First-principles data

normal As-As bond with an extra S atom near the Al2O3/In0.5Ga0.5As(001) interface with As termination, 1.2 Å into the In0.5Ga0.5As from interface 1, the upper As-terminated (001) face of In0.5Ga0.5As against Al2O3 | HSE06 hybrid DFT (remark: one site in one model; the passivant doesn't stay bonded at the defect; this method missed its lab check) | Fermi contact coupling of 75As at the atom carrying the most spin, charge state +1: 18.5 MHz